B2 RuTi (1 1 0) surface [Pm-3m, #221], d_slab = 6.5 Å / PBEsol / density of states N(E) averaged over approximately E_F ± 0.2 eV: 0.738 states/eV per atom
δ-hafnium nitride (0 0 1) surface, d_slab = 9.0 Å / PBEsol / density of states N(E) averaged over approximately E_F ± 0.2 eV: 0.426 states/eV per atom
HgIn2, (100) film, about 9 Å thick, with Au for the outermost Hg / vdW-DF-cx (remark: doubtful) / density of states N(E) averaged over approximately E_F ± 0.2 eV: 0.467 states/eV per atom
Pt2GeSi [Pmn21], (100) surface, 3.6 Å film / PBE / density of states N(E) averaged over approximately E_F ± 0.2 eV: 0.503 states/eV per atom
Co2Cu2Al (0 0 1) surface [I4/mmm, #139], d_slab = 21.9 Å / PBEsol / density of states N(E) averaged over approximately E_F ± 0.2 eV: 1.144 states/eV per atom / electron spin polarization in an energy window around E_F: -68.02 % / maximum atom-resolved spin moment: 0.862 μB
Ta2BP, (11-20) film, about 8 Å thick (on the ordered crystal's own axes) / WC / density of states N(E) averaged over approximately E_F ± 0.2 eV: 0.558 states/eV per atom
LaRu2P2 (1 0 1) surface [I4/mmm, #139], d_slab = 11.4 Å / PBEsol / density of states N(E) averaged over approximately E_F ± 0.2 eV: 0.696 states/eV per atom
ZrMoCN [P3m1], (11-20) surface, 9.0 Å film / LDA / density of states N(E) averaged over approximately E_F ± 0.2 eV: 0.486 states/eV per atom
TaGe2, (0001) film, about 9 Å thick, with Nb for the outermost Ta / PBEsol (remark: doubtful: the average over energy may be far from the value at the Fermi level itself, and can even change the other way) / density of states N(E) averaged over approximately E_F ± 0.2 eV: 0.715 states/eV per atom
TiNbC2 (11-20) surface [R-3m, #166], d_slab = 4.6 Å / r2SCAN / density of states N(E) averaged over approximately E_F ± 0.2 eV: 0.523 states/eV per atom
PdNi5 [C2/m], (100) surface, 11.3 Å film / PBEsol / density of states N(E) averaged over approximately E_F ± 0.2 eV: 1.755 states/eV per atom / electron spin polarization in an energy window around E_F: -79.00 % / maximum atom-resolved spin moment: 0.801 μB
InBP2 [P3m1], (11-20) surface, 5.5 Å film / PBE+D3(BJ) / density of states N(E) averaged over approximately E_F ± 0.2 eV: 0.317 states/eV per atom
RhNiAs [P4/nmm], (100) surface, 8.9 Å film / PBE / density of states N(E) averaged over approximately E_F ± 0.2 eV: 0.531 states/eV per atom
B1 titanium carbide (0 0 1) surface, d_slab = 4.3 Å / PBEsol / density of states N(E) averaged over approximately E_F ± 0.2 eV: 0.215 states/eV per atom
Cs2GeCS [P-6m2], (11-20) surface, 7.1 Å film / PBE / density of states N(E) averaged over approximately E_F ± 0.2 eV: 0.890 states/eV per atom
umangite (Cu3Se2), (1 0 0) slab, d_slab = 12.5 Å / vdW-DF2 / density of states N(E) averaged over approximately E_F ± 0.2 eV: 0.692 states/eV per atom